Computed values

Q: What does WC give for BiZnCa₄ (#99) (remark: doubtful: it includes the strain energy of another functional's geometry)?
A: The enthalpy of formation is -0.4 eV atom⁻¹.